Computed values

Q: What does SCAN give for lutetium scandium titanium oxide (LuScTi2O7) in C2/m (remark: doubtful: it includes the strain energy of another functional's geometry)?
A: The formation energy is -3.65 eV per atom.

Q: What does GGA-PBEsol give for cesium barium tin iodide (Cs2BaSnI6) in P4/m?
A: The formation energy is -1.48 eV per atom.

Task: estimate the GGA-PBEsol result for europium lanthanum gallium oxide (Eu3La3Ga2O10) in Fmm2.
Answer: formation energy -2.74 eV per atom

Task: estimate the DFT-LDA result for zinc tin oxide (ZnSnO2) in P4mm.
Answer: formation energy -1.25 eV per atom